First-principles data

InAl5Sb6 (P3m1), Ge substituting for In, 1 in 4 by DFT (LDA) (remark: doubtful: it includes the strain energy of another functional's geometry) -> substitution energy 0.98 eV
Cs3BP2 (C2/c), Sn at the P position, 1 out of 8 by DFT-HSE06 (remark: doubtful: it includes the strain energy of another functional's geometry) -> substitution energy 2.26 eV